First-principles data

cristobalite-type BAsO₄ (100), O-terminated, with O beneath, from the bulk band edges
functional: r2SCAN meta-GGA
ionization potential: 10.3 eV

LiMn2O4 [C2/m], (110) surface, ending in Li over 3 O, from the bulk band edges
functional: HSE06 hybrid DFT
ionization potential: 6.8 eV